| compound | symmetry | theory | ⟨q_Bader⟩(Cs) [e] | ⟨q_Bader⟩(Ge) [e] | ⟨q_Bader⟩(I) [e] |
|---|---|---|---|---|---|
| Cs₂Ge₃I₈ | C2/m, monoclinic | r²SCAN+rVV10 | 0.83 | 0.78 | -0.50 |